Task: estimate the LDA result for a sheet of HfGe3Se6S2 (remark: doubtful: it includes the strain energy of another functional's geometry).
Answer: ΔE_mix vs. isostructural 2D Ge₂Se₃S and 2D Hf₂Se₃S 83.70 meV atom⁻¹